Calculated properties

Formula, Space group, Case, Functional, Result
Sc2C, P-3m1, -, r2SCAN, energy of formation -0.54 eV per atom
orthorhombic Ir2Si, Pnma, -, PBEsol, volume 13.3 Å³ per atom
NbMnCo4, F-43m, (311) surface, r2SCAN, surface energy 2.59 J/m²
orthorhombic La2Si3, Imm2, -, r2SCAN, "phonon-limited resistivity at 300 K along the best direction in r2SCAN, with any correction for spin-orbit coupling 62.35 μΩ cm"
In2Ga3As3S3, Pmm2, (010) surface, r2SCAN, ionization potential 6.01 eV
rhombohedral Zn3AgY4, R-3m, -, r2SCAN+rVV10, density 6.05 g/cm³; energy above competing phases 5 meV/atom; cohesive energy 3.56 eV/atom; states at Fermi level 0.76 per eV per atom
orthorhombic CdRb2O2, Pbcn, -, r2SCAN, electron-phonon coupling λ with 0.05 electrons per atom in r2SCAN 0.191; logarithmic mean energy of the phonons that couple with 0.05 electrons per atom in r2SCAN 22.2 meV; superconducting temperature by anisotropic theory with 0.05 electrons per atom in r2SCAN 0.0 K; superconducting temperature with 0.05 electrons per atom in r2SCAN 0.0 K
wolframite-type NbScO4, -, "temperature: 300, mass of: Nb, mass: 45.0", "Boltzmann equation in r2SCAN, with Nb's mass set to 45", "mean lattice thermal conductivity at 300 K by the Boltzmann equation in r2SCAN, with one element's mass changed 9.18 W/(m K); lattice thermal conductivity in its best direction at 300 K by the Boltzmann equation in r2SCAN, with one element's mass changed 11.38 W/(m K); lattice thermal conductivity in its worst direction at 300 K by the Boltzmann equation in r2SCAN, with one element's mass changed 6.57 W/(m K); ratio of the best direction's lattice thermal conductivity to the worst's at 300 K by the Boltzmann equation in r2SCAN, with one element's mass changed 1.73; mean lattice thermal conductivity with one isotope of each element at 300 K by the Boltzmann equation in r2SCAN, with one element's mass changed 9.19 W/(m K); mean width of the phonons, as a share of their frequency, at 300 K by the Boltzmann equation in r2SCAN, with one element's mass changed 1.76 %"
rhombohedral Sc3YS6, R-3, -, DD-RSH-CAM with spin-orbit coupling, calculated excess of the least direct gap over the band gap by DD-RSH-CAM 0.00 eV
SrNi2Ge, P63/mmc, -, r2SCAN+rVV10, volume 18.8 Å³ per atom
tetragonal ordered In0.75Ga0.25Te, I-42m, -, r2SCAN+rVV10, "spin polarisation of the current, negative for the minority spin 0.00 %; root-mean-square Fermi velocity 2.86 10⁵ m/s; lowest plasma frequency of any direction 0.37 eV; resistivity times mean free path 741.8 10⁻¹⁶ Ω m²; resistivity times mean free path, along the best axis 634.4 10⁻¹⁶ Ω m²; plasma frequency along a 0.49 eV"
tetragonal In3ScS6, I41/amd, -, r2SCAN, bulk modulus 58 GPa
HfBi4, P4/mcc, -, r2SCAN+rVV10, bulk modulus 33 GPa
Zr3SiO8, I-42m, -, DD-r2SCANH with spin-orbit coupling, excess of the least direct gap over the band gap by DD-r2SCANH 0.19 eV
Sr3Ga2As4, C2/c, -, "r2SCANh, of the electrons alone, at long wavelengths", birefringence 0.209; refractive index 2.942
SrCaZn3, Cmcm, -, "r2SCAN+rVV10, harmonic", "lowest optical phonon at Γ (negative if imaginary) by r2SCAN 49 cm⁻¹; highest phonon at Γ without the LO shift by r2SCAN 178 cm⁻¹; lowest phonon among the waves that double the cell (negative if imaginary) by r2SCAN 22 cm⁻¹; most imaginary phonon (negative, or 0 if there is none) by r2SCAN 0 cm⁻¹; top of the phonon spectrum by r2SCAN 185 cm⁻¹; mean phonon frequency by r2SCAN 114 cm⁻¹"
tetragonal Ti3Ge, I-4, -, r2SCAN, shear modulus 64 GPa; Young's modulus 165 GPa
monoclinic SnZr3O8, P2, "start: r²SCAN, carriers: holes", "G0W0 from r2SCAN, with spin-orbit coupling where it matters, at 300 K", density-of-states mass of the holes by G0W0 6.25 mₑ
SrWN3, P21/c, -, r2SCAN+rVV10, shear modulus 30 GPa; Young's modulus 76 GPa
cubic Pt2K, Fd-3m, (100) slab, r2SCAN, surface energy 1.03 J/m²
triclinic PbLiP3O9, P-1, -, r2SCAN+rVV10, energy of formation -2.32 eV per atom
orthorhombic Ba4SbCl5, Immm, "gap: own, wavelength: 2000, thickness: 500", "r2SCAN with independent particles and HSEsol's gap, at 2000 nm", "refractive index at 2000 nm, if that lies below the direct gap 2.03; birefringence at 2000 nm, if that lies below the direct gap 0.068"
hexagonal TaGe2, P6222, compare: mixture, PBEsol against the same mixture relaxed again, energy in PBEsol above the mixture of its competing phases -91 meV per atom
tetragonal In4Pd2Y, P4/mmm, -, r2SCAN, density 8.33 g/cm³; energy above competing phases 63 meV/atom; cohesive energy 3.72 eV/atom; states at Fermi level 0.32 per eV per atom